DFT results

When the (100) facet of orthorhombic Al2CuPd6 (Fmmm) (4.0 Å film) is calculated with DFT (r2SCAN), the surface energy σ is 1.66 J m-2.
We ran hybrid DFT (HSE06) on the (0001) facet of rhombohedral Pt6Y2Si (R-3m) (11.5 Å film) (remark: doubtful: it includes the strain energy of another functional's geometry) and found that its surface energy σ is 0.97 J m-2.
When the (10-11) facet of rhombohedral Ga2InLa4 (R-3m) (8.9 Å film) is calculated with mBEEF (remark: doubtful: it includes the strain energy of another functional's geometry), the surface energy σ is 0.73 J m-2.
When the (100) facet of monoclinic BiSb3Se6 (P2_1/m) (11.4 Å film) is calculated with MACE-MPA-0 (machine-learned potential), the surface energy σ is 0.14 J m-2.
When the (101) facet of tetragonal Mn4MoV5 (P4/mmm) (11.3 Å film) is calculated with MACE-MPA-0 (machine-learned potential), the surface energy σ is 3.03 J m-2.
When the (100) surface of Zr2TiN (Immm) (9.9 Å film) is calculated with MACE-MPA-0 (machine-learned potential), the surface energy σ is 1.95 J m-2.
When the (010) facet of monoclinic Ga5NPAs3 (Cm) (3.8 Å film) is calculated with DFT-PBEsol, the surface energy σ is 0.52 J m-2.
When the (110) facet of gamma-FeSi2 (3.8 Å film) is calculated with TM, the surface energy σ is 1.86 J m-2.
When the (11-20) facet of rhombohedral NdRbO2 (R-3m) (3.6 Å film) is calculated with MS-B86bl, the surface energy σ is 0.44 J m-2.
When the (010) facet of orthorhombic ZnCd2SeTe2 (Cmc2_1) (11.4 Å film) is calculated with DFT (r2SCAN), the surface energy σ is 0.27 J m-2.
We ran MACE-MPA-0 (machine-learned potential) on the (11-20) facet of rhombohedral CsO3Br (R3m) (9.7 Å film) and found that its surface energy σ is 0.17 J m-2.
We ran DFT (r2SCAN) on the (001) facet of monoclinic BiFeSc4 (C2/c) (10.3 Å film) and found that its surface energy σ is 1.35 J m-2.
When the (001) facet of tetragonal CuZr8 (I4/mmm) (6.3 Å film) is calculated with PET-MAD-S 1.6 (machine-learned potential), the surface energy σ is 1.61 J m-2.
We ran MS1 on the (100) facet of tetragonal Ga2IrRuSr (I-4m2) (10.6 Å film) (remark: doubtful: it includes the strain energy of another functional's geometry) and found that its surface energy σ is 1.52 J m-2.
We ran DFT-PBEsol on the (001) facet of tetragonal CuNb2 (P4/nmm) (9.0 Å film) and found that its surface energy σ is 3.13 J m-2.
When the (10-10) facet of hexagonal InPdBa (P-62m) (6.7 Å film) is calculated with DFT (r2SCAN), the surface energy σ is 0.61 J m-2.